First-principles data

Q: What does GGA-PBEsol give for TlHI$_2$ in I4/mcm?
A: The formation energy is -0.47 eV atom⁻¹.

Q: What does optB88-vdW give for Ba2SrSc in P4mm (remark: without LO-TO splitting)?
A: The highest Γ-point phonon frequency is 148 cm^-1.

Q: What does HISS give for Ba2ZnF6 in P-3m1?
A: The theoretical E$_g$ (direct) is 9.473 eV.

Task: estimate the GGA-PBEsol result for HgCu$_4$ in I4/m (+2% uniaxial deformation along [110]) (remark: without LO-TO splitting).
Answer: highest Γ-point phonon frequency 201 cm^-1

Q: What does GGA-PBEsol give for B8 AlP?
A: The electronic density of states near the Fermi level (within about 0.4 eV) is 0.199 states/eV per atom.

Task: estimate the HSE06+D3(BJ) result for Ti2PtS4Se2 in C2/m.
Answer: formation energy -1.13 eV atom⁻¹

Task: estimate the r2SCAN+D3(BJ) result for InGaSe$_2$I$_2$ in Cm (+1.5% biaxial strain in (010), no Poisson relaxation).
Answer: average nearest-neighbor distance 2.547 angstrom, shortest bond length from In to its first coordination sphere 2.623 angstrom and distance from indium to the furthest atom in its first coordination sphere 2.690 angstrom

Task: estimate the vdW-DF2 result for RbKSn$_2$Sb$_2$ in P4mm.
Answer: formation energy -0.28 eV atom⁻¹

Q: What does vdW-DF3-opt1 give for Ga$_2$AlBN$_4$ in P3m1?
A: The effective mass of electrons is 0.30 m_0.

Task: estimate the r2SCAN+SOC result for V$_5$RuGa$_2$ in P$\bar{4}$m2.
Answer: formation energy -0.37 eV atom⁻¹

Task: estimate the GGA-PBEsol result for PrOF in P4/nmm.
Answer: atomic volume 12.8 Å³ per atom

Task: estimate the r2SCAN meta-GGA result for BaRhO$_2$ in Cmcm.
Answer: electronic density of states near the Fermi level (within about 0.2 eV) 0.456 states/eV per atom

Q: What does r2SCAN-L give for Mg$_4$SiGeO$_8$ in P3m1?
A: The theoretical E$_{gap}$ is 4.29 eV.

Task: estimate the GGA-PBEsol result for CaCuSn in P4/nmm.
Answer: atomic volume 22.6 Å³ per atom

Q: What does TM give for CrGa$_2$Te$_4$ in P$\bar{3}$m1?
A: The net magnetization is 0.52 μB/atom.

Task: estimate the r2SCAN meta-GGA result for ScZrP2 in I41/amd.
Answer: electronic density of states near the Fermi level (within about 0.2 eV) 0.337 states/eV per atom

Q: What does HSE06 hybrid DFT give for LaPdSb in F-43m?
A: The theoretical E$_{gap}$ is 0.60 eV.

Task: estimate the GGA-PBEsol result for PtCuZn in I4mm.
Answer: elastic modulus C$_{13}$ 174.5 GPa, elastic modulus C$_{33}$ 186.3 GPa, elastic modulus C$_{44}$ 109.2 GPa, unscreened plasma energy averaged over polarisation directions 6.618 eV, Drude plasma frequency for light polarized in the basal plane 6.344 eV and ħω_p,c 7.135 eV

Task: estimate the HSE06 hybrid DFT result for MgB$_2$O$_4$ in Cccm.
Answer: formation energy -2.47 eV atom⁻¹

Q: What does MGGAC give for K2NaPO4 in I-4?
A: The effective mass of electrons is 0.51 m_0.

Q: What does HISS give for Ru2C in Pnnm (on the lattice of Co2C)?
A: The electronic density of states near the Fermi level (within about 0.2 eV) is 0.544 states/eV per atom.

Q: What does PET-OMat-S (machine-learned potential) give for AgTi$_2$As$_3$ in P$\bar{4}$m2 (remark: without LO-TO splitting)?
A: The highest Γ-point phonon frequency is 235 cm^-1.

Q: What does GGA-PBEsol give for Mg$_2$Y in Fd$\bar{3}$m?
A: The ρ(300 K) is 50.5 uOhm cm.

Q: What does GGA-PBEsol give for Rb$_4$AuBr$_2$Cl in P2/m?
A: The B$_0$ is 14 GPa.

Task: estimate the GGA-PBEsol result for BaAu$_3$ in R$\bar{3}$m.
Answer: formation energy -0.50 eV atom⁻¹

Q: What does r2SCAN meta-GGA give for Sb$_2$Ge$_2$O$_7$ in C2/m (P = 12 GPa) (remark: without LO-TO splitting)?
A: The highest Γ-point phonon frequency is 932 cm^-1.

Q: What does HSE06 hybrid DFT give for Pb$_2$SnS$_3$ in Pmmn?
A: The atomic volume is 26.8 Å³ per atom.

Task: estimate the GGA-PBEsol result for GaSbAs$_2$ in R$\bar{3}$m.
Answer: electronic density of states near the Fermi level (within about 0.2 eV) 0.329 states/eV per atom, mean carrier speed at the Fermi energy 12.26 10⁵ m/s, shear modulus (VRH average) 41.55 GPa, VRH Young's modulus 105.8 GPa, elastic modulus C$_{11}$ 129.1 GPa and elastic modulus C$_{12}$ 45.66 GPa

Q: What does HSE06 hybrid DFT give for Rb$_3$LuBrCl$_5$ in P1?
A: The formation energy is -2.24 eV atom⁻¹.

Q: What does mBJ give for ZnCrF$_6$ in R$\bar{3}$ (+2.4% uniaxial deformation along [0001])?
A: The net magnetization is 0.25 μB/atom.

Q: What does HISS give for In$_7$N$_2$P$_4$As in R3m (ε = -2.25% along [11$\bar{2}$0], all other strain components zero)?
A: The total energy per atom referenced to zero strain is 4.870 meV atom⁻¹ and the uniaxial stress (+ tensile, − compressive) is -3.227 GPa.

Task: estimate the GGA-PBEsol result for LiCuInAlSe$_4$ in I$\bar{4}$.
Answer: theoretical E$_{gap}$ 0.98 eV